DFT results

When CaFe2Ge2(40-1) surface [C2/m] is calculated with r2SCAN, the work function Φ is 4.0 eV. When ZnSeF6 [R-3] is calculated with r2SCAN+rVV10, the E_f is -2.1 eV atom⁻¹. We ran r2SCAN+rVV10 on GeTeS [P21/c] and found that its magnetic moment per atom is 0.0 μB/atom. We ran r2SCAN+U on MgMnV(PO4)2F2 [P-1] and found that its spin-spiral energy gain over the lowest collinear state is 0.0 meV per magnetic atom, its fraction of the spin-twist energy cost canceled by competing exchange interactions is 25 %, its deviation from collinearity of the nearest mutually rotated spins in the spin spiral is 0.00 deg and its magnitude of the spin-spiral wave vector q is 0 ° per nm. When GaSb [R-3m] is calculated with r2SCAN+rVV10, the magnetic moment per atom is 0.0 μB/atom. When Hf3W6Si10O35 [C2] is calculated with r2SCAN+U (remark: the magnetic order is undecided), the highest magnetic moment on any atom is 1.52 Bohr magnetons, the net magnetization is 0.11 T and the energy of the lowest non-ferromagnetic order relative to the ferromagnetic state is -16 meV per magnetic atom. When NaSbSe2 [C2/c] is calculated with r2SCAN+rVV10, the E_f is -0.8 eV atom⁻¹. When Zr3CO4 [P21/m] is calculated with PET-MAD, harmonic, on a structure that the potential relaxed and DFT didn't, the lowest zone-center optical phonon frequency (MLIP, imaginary shown as negative) is 27 cm-1, the maximum phonon frequency at Γ from a machine-learned interatomic potential (no NAC) is 714 cm-1, the lowest vibrational wavenumber among modes that double the unit cell (machine-learned force field, negative when imaginary) is 13 cm-1, the largest imaginary phonon frequency from a machine-learning potential (given as negative, 0 if none) is 0 cm-1, the phonon ω_max (MLIP) is 716 cm-1 and the mean phonon frequency ⟨ω⟩ (MLIP) is 369 cm-1. When Ba6Ni3O10 [Imm2] is calculated with r2SCAN (remark: the magnetic order is undecided), the highest magnetic moment on any atom is 1.15 Bohr magnetons, the net magnetization is 0.09 T, the absolute DOS spin polarization at E_F is 82 % and the energy of the lowest non-ferromagnetic order relative to the ferromagnetic state is 0.4 meV per magnetic atom. We ran r2SCAN on MnAl2 [C2/c] and found that its highest magnetic moment on any atom is 3.02 Bohr magnetons, its net magnetization is 0.00 T, its absolute DOS spin polarization at E_F is 0.00 % and its energy of the lowest non-ferromagnetic order relative to the ferromagnetic state is -123 meV per magnetic atom. We ran r2SCAN on NiPdO3 [Cmmm] and found that its E_f is -0.8 eV atom⁻¹. We ran r2SCAN+rVV10 on AgHf2Se4 [P2/m] and found that its V/N is 24 Å3/atom.